DFT results

r²SCAN gives Sr2Ti2O5 in #131 a bulk modulus of 156 GPa.
r²SCAN predicts that the (100) surface of K2Mg2(SO4)3 in P213 has a surface energy of 0.63 J/m2.